Calculated properties

Compound  System  Functional  Remark  Result
monolayer PtSe2 on a polar monolayer of CuInP2Se6  √3×√3 on 1×1 cells, rotated by 30°, the polar layer strained to fit, the polar layer's dipole towards PtSe2, which lies on its side with the Cu  rev-vdW-DF2  not checked against measurements  binding energy between the layers 20.17 meV Å⁻²; interlayer separation measured between the facing planes of atoms 3.010 Å; electrostatic potential step ΔV (upper minus lower vacuum) 0.051 V
water-induced Si–O bond scission in aqueous Si(OSiH$_{3}$)$_{2}$(OCH$_{3}$)-OSiH$_{3}$ (a molecular model of SiO$_{2}$)  microsolvated by 3 additional waters, in pure water, associative channel  PBE0-D3(BJ)/SMD//B3LYP-D4  this method missed its lab check  ΔG(separated reactants → product complex) at 25 °C 24.5 kJ mol⁻¹
zincblende boron phosphide  Cr incorporated on the B sublattice, 1 × 10^20 defects per cm^3, each with charge +1 and 2 unpaired electrons, no phonon scattering by free carriers  r2SCAN + T-matrix and Boltzmann transport  this method missed its lab check on dopants that give free carriers; leaves out scattering by the defect's spin or reorientation  mode-averaged phonon-defect scattering rate at ν = 1.5 THz 0.22 ns⁻¹; mode-averaged phonon-defect scattering rate at ν = 2 THz 0.81 ns⁻¹; mode-averaged phonon-defect scattering rate at ν = 3 THz 8.5 ns⁻¹; mode-averaged phonon-defect scattering rate at ν = 4 THz 400 ns⁻¹; mode-averaged phonon-defect scattering rate at ν = 6 THz 97 ns⁻¹; mode-averaged phonon-defect scattering rate at ν = 8 THz 160 ns⁻¹
OH⁻ attack on a Sn(OH)$_{3}$-OSn(OH)$_{3}$ cluster representing SnO$_{2}$ with Sn–O bond rupture in aqueous medium  no further explicit waters, etchant at 1 mol/L, hydrolysis  r2SCAN-D4/SMD//B3LYP-D4  this method missed its lab check; the change with temperature is unreliable; the metal has fewer neighbors than in many solids, so may react far more easily than its film; the metal may hold too few waters; with so few waters the separated reactants lie too high, so the etchant seems too reactive; ωB97M-V's barriers on metals are below measured ones; forms with a further bridge, which can be much lower, were left out  decadic logarithm of the Eyring–Polanyi rate per bond in s⁻¹ at 80 °C with etchant at 1 mol dm⁻³ -1.5
P21/c HfO$_{2}$ with 3.12% of the cations replaced by Ca, charge-balanced by O vacancies at 1.56% site concentration  film constrained in plane to the (001) net of the polar phase, biaxially strained by +1%, own lowest-energy orientation, alloy modeled by one Hf$_{31}$CaO$_{63}$ SQS  DFT (r2SCAN)  not checked against measurements  min(a$_{pc}$, b$_{pc}$, c$_{pc}$) 5.084 Å; median of the three pseudocubic lattice parameters 5.252 Å; pseudocubic long-axis length 5.303 Å
a free-standing (001) film of 8 cation layers cut from polar orthorhombic (Pca21) ZrO2  polar axis c, with 1 × (OH⁻ added on the positive face and H⁺ added on the negative face) per 27 Å² cell  one-shot HSE06 on r2SCAN+rVV10 orbitals and geometries  this method missed its lab check; sensitive to the arrangement of H; the k-mesh can miss a band edge  bulk-referenced IP on the positive side of the polarization 7.57 eV; ionisation energy from the bulk band edge (polarisation's negative face) 7.44 eV
(101)-oriented α-cristobalite SiO$_{2}$ with a single-silanol surface concentration of 4.9 × 10¹⁴ cm⁻²  Al atom (in C2H5Al; bonded to 2 C, and to 2 O of the surface) of the adsorbed product of the step O-AlMe2* + H → O-AlMe(CH2)* + H2 (earlier: AlMe3 monomer binds at O-H and loses Me as CH4), adsorbate coverage of 0.61 per nm²  PBEsol ΔSCF on r2SCAN+rVV10 geometries  its lab check passed, but had no case like this; its calibration, in a metal, may not carry over; the product may have lower forms  Al 2p3/2 binding energy (referenced to the vacuum level of the adsorbate-free surface, calibrated to one measured line) 79.13 eV
amorphous indium-zinc oxide (1:1 In:Zn)  In atom (with a share of the trapped electrons; neighbours O at 2.11, 2.16, 2.16, 2.25 and 2.27 Å; nearest metal In at 2.82 Å; 3.74 Å from the defect) at an O vacancy holding one H (charge -1; as H on metal; the missing O was bonded to 1 In and 3 Zn; nearest metals Zn at 1.8 Å, Zn at 2.1 Å, In at 2.2 Å, Zn at 2.4 Å and Zn at 3.3 Å)  DFT (r2SCAN)  not checked against measurements; a learned potential made the glass; it may ionize in a larger cell; metals trap two of the electrons, and in HSE06 such forms are almost never as stable as charge +1; without the cell's charged background, about 0.2 eV higher per unit of positive charge; with the core hole its sign may differ  initial-state In 1s core-level shift (CLS) from the mean In binding energy in the defect-free film -0.08 eV; initial-state chemical shift of the In 1s XPS binding energy from the same atom's defect-free value 0.30 eV